Calculated properties

According to HSE06 hybrid DFT, a missing gallium atom with added H near the interface of amorphous SiO2 on amorphous InGaZnO4 (at a depth of 2.6 Å in amorphous InGaZnO4 from interface 1) (remark: one site in one model; this method missed its lab check) has a thermodynamic charge-state transition energy (+1/0) measured from the valence band top of amorphous InGaZnO4 of 1.38 eV.

According to HISS, O-deficient site (V_O) with added S close to the a-Al2O3/a-InGaZnO4 interface (at a depth of 2.4 Å in amorphous InGaZnO4 from interface 1) (remark: one site in one model; one charge is only metastable; the glass itself may hold the carrier; includes a wider rearrangement of the stack; the same calculation in HSE06 missed its lab check) has a thermodynamic charge-state transition energy (+4/+3) measured from the valence band top of amorphous InGaZnO4 of 3.63 eV.